Computed values

1. reaction Ru(CH2CHCHCH2)(PhEt)* → Ru(CH2CHCHCH2)* + PhEt* on Ru(0001) precovered with 7.5 H per nm², 1.59 nm² cell, PhEt: ethylbenzene: optB88-vdW//rev-vdW-DF2 (remark: the same calculation in rev-vdW-DF2 missed its lab check on clean surfaces' barriers; the barrier may be far too high, as the path may not begin at the reactant's lowest pose) intrinsic activation energy of the surface step, from the adsorbed reactant 0.35 eV, apparent activation energy relative to the gas-phase reactant -2.69 eV, coverage-induced shift of the transition-state energy from its clean-surface value, both relative to the gas phase 0.45 eV
2. decomposition of surface-bound HCO to surface-bound CH and O on Rh(111) already carrying 7.9 O adatoms per nm², lateral cell area: 1.01 nm²: r²SCAN+rVV10//rev-vdW-DF2 (remark: the same calculation in rev-vdW-DF2 missed its lab check on clean surfaces' barriers; the layer rearranges into a higher form than its reference, and a lower one may exist; the search may have missed a lower arrangement of the layer; the slab's lower magnetic state isn't used) intrinsic activation energy of the surface step, from the adsorbed reactant 1.93 eV, transition-state energy relative to the separately adsorbed products 1.49 eV, coverage-induced shift of the transition-state energy from its clean-surface value, both relative to the gas phase 1.57 eV